First-principles data

Calculations on Cd on Al's site in wurtzite AlN (space group P63mc) (charge +1, spin 1, about C1 symmetry, nucleus: Cd with 4 N at 2.08 to 2.23 Å, part of the defect, 2.2 Å from the atom with the most spin) with PBEsol on HSE06 geometries (remark: the isotropic part lacks core polarization) yield a ¹¹¹Cd isotropic hyperfine coupling constant of 179 MHz and a ¹¹¹Cd dipolar hyperfine constant A_dip (A∥ = A_iso + 2A_dip) of 18.1 MHz.
Calculations on the Cd_Si defect in 4H-carborundum (space group P63mc) (4H polytype, charge 0, spin 1, on the hexagonal site of Si, about Cs symmetry, nucleus: Cd with 4 C at 2.11 to 2.20 Å, part of the defect, 2.18 Å from the atom with the most spin) with r2SCAN on HSE06 geometries (remark: the isotropic part lacks core polarization) yield a ¹¹¹Cd isotropic hyperfine coupling constant of 275 MHz and a ¹¹¹Cd dipolar hyperfine constant A_dip (A∥ = A_iso + 2A_dip) of 39.0 MHz.
Calculations on Sn_Ga-Cd_Ga in alpha-gallium mononitride (charge +1, spin 1/2, about Cs symmetry, nucleus: Cd with 4 N at 2.13 to 2.25 Å, part of the defect, 2.25 Å from the atom with the most spin) with DD-PBE0 on HSE06 geometries (remark: the isotropic part lacks core polarization) yield a ¹¹¹Cd isotropic hyperfine coupling constant of 374 MHz and a ¹¹¹Cd dipolar hyperfine constant A_dip (A∥ = A_iso + 2A_dip) of -47.4 MHz.
With HSE, we obtain for the Cd_Al defect in alpha-aluminum(III) oxide (space group R-3c) (charge +1, spin 1, about C3 symmetry, nucleus: Cd with 6 O at 2.04 to 2.15 Å, part of the defect, 2.15 Å from the atom with the most spin) (remark: the isotropic part lacks core polarization) a ¹¹¹Cd isotropic hyperfine coupling constant of 475 MHz and a ¹¹¹Cd dipolar hyperfine constant A_dip (A∥ = A_iso + 2A_dip) of 4.27 MHz.